palladium gallium telluride Pd8GaTe2 (space group P-1); r²SCAN; lattice constant a: 4.268 Å; lattice constant b: 6.631 Å; lattice constant c: 7.430 Å; density: 10.67 g/cm³; mean distance to the nearest neighbour: 2.607 Å; shortest distance between two atoms: 2.559 Å
lead manganese chloride PbMn2Cl6 (space group P-31m), (11-20) surface plane, film 12.9 angstroms in thickness; HSE (remark: doubtful: the result may have an error that comes from the set-up or the analysis); largest spin moment on one atom: 4.609 μB